{"compound": "ZrSiC2", "space_group": "P63mc", "system": "neutral C vacancy (4-fold site), 32-atom cell", "method": "DFT (PBEsol)", "remark": "doubtful: the moment doesn't fit the electron count, so bands are partly filled on this k-mesh", "calculated E_LUMO − E_HOMO [eV]": 0.000}
{"compound": "AlN", "system": "two-dimensional crystal", "method": "DFT (PBE)", "E_vac − E_VBM [eV]": 5.32}
{"compound": "Al2PSb", "space_group": "P-4m2", "system": "Ge substituting for Sb, 1 in 8", "method": "DFT (PBEsol)", "calculated largest spacing between adjacent energy levels near the Fermi level [eV]": 0.302, "calculated E_LUMO − E_HOMO [eV]": 0.000}
{"compound": "ordered Ge0.5Si0.5O2(1 1 0) slab", "space_group": "C222_1, No. 20", "system": "10.2 Å film", "method": "DFT (PBE)", "E_surf [J m-2]": 0.99}
{"compound": "PdTe2", "space_group": "P-3m1", "system": "(10-10) surface, 10.6 Å film", "method": "DFT (PBEsol)", "remark": "doubtful", "DOS within ~0.2 eV of EF [states/eV per atom]": 0.325}
{"compound": "Ni2Cu3", "space_group": "C2/m, No. 12", "method": "DFT (PBEsol)", "remark": "doubtful", "DOS within ~0.2 eV of EF [states/eV per atom]": 0.745}
{"compound": "KHg2(1 1 0) slab", "space_group": "Imma, No. 74", "system": "11.2 Å film", "method": "DFT (PBE)", "remark": "doubtful", "DOS within ~0.2 eV of EF [states/eV per atom]": 0.464}
{"compound": "Sr2RuFeO6", "space_group": "Fm-3m, No. 225", "method": "DFT (PBE)", "remark": "not the ground state", "spin polarisation in the vicinity of the Fermi level [%]": 32.81, "largest single-site spin moment (m_max) [Bohr magnetons]": 3.447}
{"compound": "SnSi2Ge3", "space_group": "P3m1, No. 156", "system": "neutral vacancy on the germanium sublattice (next to 1 Si and 3 Sn), 24-atom cell, from the pure elements", "method": "DFT (PBE)", "remark": "doubtful: it includes the strain energy of another functional's geometry", "formation enthalpy [eV]": 0.67}
{"compound": "IrCoSi2(1 0 0) slab", "space_group": "P2_1, No. 4", "system": "4.6 Å film", "method": "DFT (PBEsol)", "E_vac − E_VBM [eV]": 4.85}
{"compound": "SrH2", "space_group": "Fm-3m", "system": "(111) surface, 16.9 Å film", "method": "HSE06@PBE", "E_vac − E_CBM [eV]": 2.43}
{"compound": "ordered PbS0.6Se0.2Te0.2", "space_group": "R3m, No. 160", "method": "DFT-LDA", "remark": "doubtful: the gap is so narrow that the bands may be inverted", "electron band mass [m_e]": 0.11}